crystal & space group & system & method & remark & calculated E$_{gap}$ [eV] \\
\hline
Dy$_{2}$CuGe$_{4}$O$_{12}$ & P$\bar{1}$ & - & r2SCAN meta-GGA & 4f levels left out & 1.93 \\
scheelite SrWO4 & I41/a & - & r2SCAN meta-GGA & - & 4.97 \\
PbTi$_{2}$O$_{6}$ & P$\bar{3}$1m & - & HSE06 hybrid DFT & - & 2.42 \\
Sc$_{4}$SiN$_{3}$ & P6$_{3}$/mmc & - & HSE06 hybrid DFT & - & 0.00 \\
MgGeAsP & I2$_{1}$2$_{1}$2$_{1}$ & - & HSE06 hybrid DFT & - & 1.94 \\
Li$_{3}$SrPd & I4mm & - & r2SCAN meta-GGA & - & 0.00 \\
SnSe$_{3}$ & C2/m & - & HSE06 hybrid DFT & - & 0.00 \\
KGe$_{2}$N$_{3}$ & Cmc2$_{1}$ & - & HSE06 hybrid DFT & - & 3.25 \\
Sc$_{2}$Se$_{2}$S & C2/m & - & r2SCAN meta-GGA & - & 1.01 \\
Na$_{6}$TeO$_{6}$ & R$\bar{3}$ & - & r2SCAN meta-GGA & - & 2.61 \\
SrGa$_{4}$O$_{7}$ & C2/c & - & HSE06 hybrid DFT & - & 4.36 \\
PbBi$_{6}$Te$_{10}$ & R$\bar{3}$m & - & HSE06 hybrid DFT & - & 0.85 \\
Cd$_{2}$OTe & I$\bar{4}$2d & - & HSE06 hybrid DFT & - & 0.44 \\
K$_{4}$P$_{2}$O$_{6}$·4H$_{2}$O & P2$_{1}$/c & - & HSE06 hybrid DFT & - & 5.74 \\
Na$_{5}$ReO$_{6}$ & C2/m & - & HSE06 hybrid DFT & - & 3.74 \\
Mn3Se2S4 & Pbca & - & HSE06 hybrid DFT & - & 1.81 \\
TiSiO$_{4}$ & F$\bar{4}$3m & - & GW (G0W0 from r2SCAN) & - & 7.41 \\
Ni$_{5}$Sb$_{2}$ & C2/m & - & r2SCAN meta-GGA & - & 0.00 \\
Sr$_{3}$P$_{2}$ & I$\bar{4}$2d & non-spin-polarized & r2SCAN meta-GGA & - & 0.40 \\
rhombohedral LiNO3 & R-3c, no. 167 & - & DD-r2SCANH & - & 7.83 \\
Na2LiGaAs2 & Cmce & - & HSE06 hybrid DFT & - & 1.47 \\
CsK$_{2}$CoO$_{2}$ & I4/mmm & - & r2SCAN meta-GGA & - & 1.27 \\
AlSbO$_{4}$ & I$\bar{4}$ & - & HSE06 hybrid DFT & - & 5.09 \\
Y$_{3}$AlO$_{6}$ & Cmc2$_{1}$ & - & HSE06 hybrid DFT & - & 6.08 \\
Ag2ZnSiTe4 & I-4 & - & DD-r2SCANH with spin-orbit coupling & - & 1.48 \\
CaTi$_{2}$SnO$_{6}$ & Amm2 & - & HSE06 hybrid DFT & - & 2.99 \\
ScAsTe & Pnma & - & HSE06 hybrid DFT & - & 0.52 \\
Mg$_{2}$ZnS$_{3}$ & Cc & - & GW (G0W0 from HSE06) & - & 5.10 \\
ScGaO$_{3}$ & P6$_{3}$/mmc & - & GW (G0W0 from r2SCAN) & - & 5.27 \\
CdS$_{2}$O$_{3}$·2H$_{2}$O & P2$_{1}$/c & - & HSE06 hybrid DFT & - & 4.82 \\
monoclinic Ag2 Cd1 Ge1 S3 Se1 & Cm, No. 8 & - & HSE06 hybrid DFT & - & 1.42 \\
Cd3Te2S & Imm2 & - & HSE06 hybrid DFT & - & 1.42 \\